Computed values

- Ga2NSb (Pmc2_1, orthorhombic), +1.2% axial strain in the [100] direction: DFT-HSE06 volume per atom 18.8 Å³ per atom
- Sr9Te2Se (C2/m, monoclinic): DFT-HSE06 volume per atom 48.1 Å³ per atom
- AgTe2 (C2/c, monoclinic): DFT-PBEsol volume per atom 25.8 Å³ per atom
- Cs3RbH4Se4 (P1): DFT-r2SCAN volume per atom 33.2 Å³ per atom